Task: estimate the HSE06 on r²SCAN geometries result for an O atom (bonded to 4 Zn; 3.05 Å from the defect) at an O vacancy holding one H (charge -1; as H on metal; the missing O was bonded to 1 In and 3 Zn; nearest metals Zn at 1.9 Å, Zn at 2.0 Å, Zn at 2.1 Å, In at 2.6 Å and Zn at 3.1 Å) in amorphous In-Zn-O with In:Zn = 1:5 (remark: such values missed their lab check; a learned potential made the glass; metals trap two of the electrons, and in HSE06 such forms are almost never as stable as charge +1).
Answer: ¹⁷O quadrupole coupling C_Q (eQV_zz/h) -1.86 MHz

Task: estimate the r2SCAN result for an O atom (bonded to 2 In and 2 Ga; 3.93 Å from the defect) at an O vacancy (charge +2; the missing O was bonded to 1 In and 2 Ga; nearest metals Ga at 2.1 Å, Ga at 2.4 Å, Ga at 2.8 Å, In at 3.2 Å and Ga at 3.4 Å) in amorphous In-Ga-O with In:Ga = 1:2 (remark: such values missed their lab check; a learned potential made the glass; includes a lasting rearrangement of the glass).
Answer: ¹⁷O quadrupole coupling C_Q (eQV_zz/h) -1.75 MHz and EFG tensor asymmetry 0.83